Computed values

At the r2SCAN meta-GGA level, Sr3Al2Sn2 in Immm, orthorhombic shows a shear modulus of 28.3 GPa, a Young's modulus of 68.5 GPa, a Poisson ratio (ν) of 0.21, a ρ of 4.12 g/cm^3, a K of 38.7 GPa and a universal anisotropy index A^U of 0.22. According to HSE06 hybrid DFT, La2HBr3 in C2/m, monoclinic has a calculated bandgap energy of 0.40 eV. At the r²SCAN+rVV10 level, C28H18Br4CuF2N2O2 in C2, monoclinic shows a mean atoms-in-molecules (AIM) charge on N of -1.26 e, a mean atoms-in-molecules (AIM) charge on H of 0.07 e, a mean atoms-in-molecules (AIM) charge on Cu of 1.14 e, a mean atoms-in-molecules (AIM) charge on C of 0.15 e, a mean atoms-in-molecules (AIM) charge on O of -1.20 e and a mean atoms-in-molecules (AIM) charge on Br of -0.07 e. At the r2SCAN meta-GGA level, MgAl2B28 in P1, triclinic shows a valence-band separation E_v1 − E_v2 of 0.07 eV.